When adsorbed CCHCCCHCHCC on Rh(100) is calculated with r2SCAN+rVV10//rev-vdW-DF2 (remark: the same calculation in rev-vdW-DF2 missed its lab check), the formation energy with CH4(g) and H2(g) as reference states is 9.01 eV.
When surface-bound Al(C2H5)Cl on aluminum-terminated NiAl(100) is calculated with rev-vdW-DF2 (remark: this method missed its lab check), the formation energy ΔEf with respect to solid aluminum and gaseous CH4, HCl and H2 is -1.31 eV.
We ran RPBE//rev-vdW-DF2 on atomic C adsorbed on Al-terminated RuAl(100) precovered with 11.2 CO per nm² (1.07 nm² cell) (remark: the same calculation in rev-vdW-DF2 missed its lab check on clean surfaces; an adsorbed state may be short-lived) and found that its formation energy with CH4(g) and H2(g) as reference states is 3.70 eV and its change in adsorption energy relative to the clean surface (positive = weaker binding) is 1.02 eV.
We ran r2SCAN+rVV10//rev-vdW-DF2 on the SiHOC(CF3)(CHC(CF3)(O)) adsorbate on Ir(100) (remark: the same calculation in rev-vdW-DF2 missed its lab check) and found that its ΔEf (references: H2O(g), CH4(g), SiH4(g), HF(g), H2(g)) is 5.58 eV.
We ran HISS on Si on Hf's site near the interface of monoclinic HfO2(001) on amorphous SiO2 (0.4 Å into the monoclinic HfO2 from interface 2, at a site bonded to 7 O, Fermi level at the VBM of monoclinic HfO2, against Si and hcp Hf) (remark: one site in one model; includes a wider rearrangement of the stack; a hybrid's energy for a metal is a doubtful reference; not checked against measurements) and found that its formation energy (q = +1) is 1.45 eV and its formation energy (q = -1) is 9.09 eV.
We ran rev-vdW-DF2 on COOH on C2H5-precovered Ru(10-15) (5.9 C2H5/nm²) (supercell area of 1.35 nm²) (remark: this method missed its lab check on clean surfaces; the layer rearranges into a higher form than its reference, and a lower one may exist; the layer has a lower arrangement that the search missed; the search may have missed a lower arrangement of the layer) and found that its reaction energy to form it from the gases H2O, CH4 and H2 is 1.38 eV and its change in adsorption energy relative to the clean surface (positive = weaker binding) is 0.61 eV.
We ran optB88-vdW//rev-vdW-DF2 on NH2 on PF3-precovered Mo(110) (3.6 PF3/nm²) (supercell area of 1.12 nm²) (remark: the same calculation in rev-vdW-DF2 missed its lab check on clean surfaces) and found that its formation energy with NH3(g) and H2(g) as reference states is -1.43 eV and its change in adsorption energy relative to the clean surface (positive = weaker binding) is -0.17 eV.
We ran rev-vdW-DF2 on SiH3SiHSiH3/CoSi2(111) (Si termination, CO precoverage 3.6 nm⁻²) (supercell area of 1.12 nm²) (remark: this method missed its lab check on clean surfaces; an adsorbed state may be short-lived) and found that its formation energy with SiH4(g) and H2(g) as reference states is -0.82 eV.